Computed values

We ran PBEsol+SOC on UPt4Au (space group F-43m) and found that its electronic density of states near the Fermi level (within about 0.2 eV) is 1.315 states/eV per atom, its maximum atom-resolved spin moment is 0.985 μB and its largest orbital moment magnitude on any atom is 1.689 μB.
When orthorhombic ZrPdSi (space group Pnma) (+4.5% isotropic strain within the (001) plane) is calculated with DFT-PBEsol, the average volume per atom is 17 Å³/atom.